Computed values

r2SCAN meta-GGA gives LiZr2S3 [P321] a magnetic moment of 0.0 μB per atom. BEEF-vdW predicts that LiPt2H6 [Fm-3m] (compare: mixture) has a formation energy calculated with the BEEF-vdW functional of -0.083 eV/atom, a formation energy uncertainty from the BEEF-vdW ensemble of 0.100 eV/atom, a spread of ΔE = E − E(competing-phase mixture) of 66 meV/atom and a share of ensemble functionals that energetically favor it over the mixture of competing phases of 12 %. r2SCAN meta-GGA gives CuSc3O5 [P-1] a density ρ of 4.11 g/cm³, an E_hull (compound itself excluded from the hull) of 77 meV/atom and an E_coh of 6.58 eV/atom. r²SCAN+rVV10 gives CoGaSb2 [P2_1/c] a magnetic moment of 0.0 μB per atom. r2SCAN meta-GGA predicts that the (111) surface of V2(CN2)N2 [Cmc21] has a γ_surf of 0.7 J/m². r²SCAN+rVV10 gives VTeF [Cmc2_1] a volume of 19 Å^3/atom. r²SCAN+U+rVV10 predicts that CuCrF8 [I4/m] has a volume of 13 Å^3/atom. r²SCAN+rVV10 predicts that CrVTe4 [P21/c] has a density ρ of 6.69 g/cm³, an E_hull (compound itself excluded from the hull) of 24 meV/atom, an E_coh of 3.56 eV/atom and a density of states at the Fermi energy of 0.32 per eV per atom. r²SCAN+U gives Pb2MnO4 [P-42_1c] a density ρ of 8.28 g/cm³ and an E_hull (compound itself excluded from the hull) of 4 meV/atom. r2SCAN meta-GGA predicts that InAlSi2S6 [P1] has a magnetic moment of 0.0 μB per atom. r²SCAN+rVV10 gives CaCd7Al4As4S8 [R3m] a volume of 23 Å^3/atom. r²SCAN+rVV10 predicts that Cs2BaSnTe4 [I-42m] has a density ρ of 5.04 g/cm³, an E_hull (compound itself excluded from the hull) of 29 meV/atom and an E_coh of 3.32 eV/atom. r2SCAN meta-GGA gives YScO3 [R-3] a magnetic moment of 0.0 μB per atom. r²SCAN+U gives Ru2WO6 [P4_2/mnm] a maximum atomic magnetic moment μ_max of 0.42 Bohr magnetons, a saturation magnetic polarisation Js of 0.00 T, an absolute spin polarisation at the Fermi level of 0.00 % and a magnetic energy difference ΔE = E_other − EFM (lowest-energy other order) of -27 meV per magnetic atom. PBEsol+DMFT at 600 K with a fixed double counting, paramagnetic predicts that ScMnSi [P-62m] (double counting: fixed, kelvin: 600) has an Eg (DMFT, paramagnetic) of 0.0 eV, a maximum persistent local moment μ_loc (one Cartesian component, paramagnetic DMFT) of 2.70 Bohr magnetons and a largest instantaneous local magnetic moment along one axis from DMFT of 3.11 Bohr magnetons. r²SCAN+rVV10 gives the Cs2SrCdI6 (02-21) surface [P-3m1] a γ_surf of 0.2 J/m².